First-principles data

Within PBEsol, orthorhombic Pd2InPb3 (Fmm2) is found to have a ΔHf of -0.26 eV atom⁻¹.
orthorhombic BaSr3RhAu (Pmm2) was studied in PET-OMat-S (machine-learned potential), where its ΔHf equals -0.34 eV atom⁻¹.